Simulation summary

Crystal & Space group & Functional & Electron band mass [m_e] \\
\hline
TaNS & R-3m & rev-vdW-DF2 & 0.45 \\
Cd$_{2}$Mg$_{3}$ZnTe$_{6}$ & P1 & PBEsol+D3 & 0.13 \\